formula & symmetry & method & result \\
\hline
As1 Ge1 Ni5 & P4/mmm, No. 123 & PBEsol & elastic constant C33 240.9 GPa; elastic constant C44 97.70 GPa; Poisson's ratio (Hill average) 0.349; longitudinal speed of sound in a polycrystal 5.684 km/s; transverse speed of sound in a polycrystal 2.734 km/s; elastic Debye temperature 401.9 K \\
Ge1 Rh3 Sc2 & R$\bar{3}$m, No. 166 & PBEsol & elastic constant C33 312.0 GPa; elastic constant C44 46.71 GPa; Drude plasma energy (mean over directions) 4.340 eV; Drude plasma energy (in the basal plane) 3.159 eV; Drude plasma energy (along c) 6.045 eV; resistivity times mean free path, ρλ (mean over directions) 11.16 10⁻¹⁶ Ω m² \\
CoAl3 & P63/mmc & PBEsol & elastic constant C33 300.1 GPa; elastic constant C44 66.32 GPa; Poisson's ratio (Hill average) 0.282; longitudinal speed of sound in a polycrystal 7.359 km/s; transverse speed of sound in a polycrystal 4.054 km/s; elastic Debye temperature 561.5 K \\
C4 V4 W1 & I4/m, No. 87 & PBEsol & elastic constant C33 622.1 GPa; elastic constant C44 147.7 GPa; Poisson's ratio (Hill average) 0.229; longitudinal speed of sound in a polycrystal 8.109 km/s; transverse speed of sound in a polycrystal 4.809 km/s; elastic Debye temperature 741.1 K \\
Ca1 Hf2 Ir2 & I4/mmm, No. 139 & PBEsol & elastic constant C33 211.7 GPa; elastic constant C44 30.78 GPa; Drude plasma energy (mean over directions) 3.629 eV; Drude plasma energy (in the basal plane) 3.319 eV; Drude plasma energy (along c) 4.181 eV; resistivity times mean free path, ρλ (mean over directions) 16.93 10⁻¹⁶ Ω m² \\
C2 Fe2 La1 & I4/mmm, No. 139 & PBEsol & elastic constant C33 243.2 GPa; elastic constant C44 67.14 GPa; Poisson's ratio (Hill average) 0.273; longitudinal speed of sound in a polycrystal 6.194 km/s; transverse speed of sound in a polycrystal 3.459 km/s; elastic Debye temperature 500.7 K \\
Bi1 F2 Pb2 Sb1 Zn2 & P4mm, No. 99 & PBEsol & elastic constant C33 61.08 GPa; elastic constant C44 8.12 GPa; Poisson's ratio (Hill average) 0.389; longitudinal speed of sound in a polycrystal 2.842 km/s; transverse speed of sound in a polycrystal 1.213 km/s; elastic Debye temperature 146.4 K \\
Al1 N3 Sc1 Y1 & P3m1, No. 156 & PBEsol & elastic constant C33 428.9 GPa; elastic constant C44 124.9 GPa; Poisson's ratio (Hill average) 0.248; longitudinal speed of sound in a polycrystal 8.570 km/s; transverse speed of sound in a polycrystal 4.959 km/s; elastic Debye temperature 731.4 K \\